compound, case, method, remark, result
tetragonal (P42/nmc) HfO2 with Y on 9.38% of the cation sites and V on 9.38% of the cation sites, "stress-free, one quasi-random Hf26Y3V3O64 cell", r²SCAN+rVV10, "the tetragonal cell is distorted, and is tetragonal only on average", effective coordination number of Y 7.5; mean bond length of Y 2.303 Å; effective coordination number of Hf 6.4; mean bond length of Hf 2.124 Å; effective coordination number of V 4.0; mean bond length of V 1.756 Å
antipolar orthorhombic (Pbca) Hf0.5Zr0.5O2 with Y on 12.5% of the cation sites and compensating vacancies on 3.12% of the O sites, "clamped to the polar phase's (111) plane at +2% biaxial strain, in its own lowest orientation, one quasi-random Hf14Zr14Y4O62 cell", r²SCAN+rVV10, -, effective coordination number of Y 6.7; mean bond length of Y 2.296 Å; effective coordination number of Hf 6.6; mean bond length of Hf 2.135 Å; effective coordination number of Zr 6.5; mean bond length of Zr 2.151 Å